Calculated properties

We ran SCAN on ScLuY2S6 (C2/m, #12) (remark: doubtful: it includes the strain energy of another functional's geometry) and found that its energy of mixing from YLuS3 and YScS3 in the Cmcm structure is -0.348 meV/atom.